Simulation summary

According to r2SCAN+rVV10, a freestanding (111)-oriented monoclinic HfO2 (P21/c) thin film with a thickness of 6 cation layers (clean surfaces, 1 substitutional La_Hf and 1 H interstitial in a 49 Å² lateral cell, dopants in the outermost cation layer) (remark: not checked against measurements) has a mean effective co-ordination number of lanthanum of 5.7, a mean lanthanum bond length ⟨d⟩ of 2.422 Å, an average q_Bader(La) of 2.18 e, a shortest La–H distance of 3.15 Å and an avg. bond-vector change (far from dopants) of 0.01 Å.